Computed values

r2SCAN+U predicts that CuNiFe4O8 [C2/m, monoclinic] (T = 600 K) has a phonon frequency below which 50% of the heat is carried of 71 1/cm and a phonon frequency below which 90% of the heat is carried of 189 1/cm.